First-principles data

When InGaAt6 [C2] is calculated with BEEF-vdW, the mixing energy relative to InAt3 and GaAt3 in the C2/m structure is 3.659 meV atom⁻¹.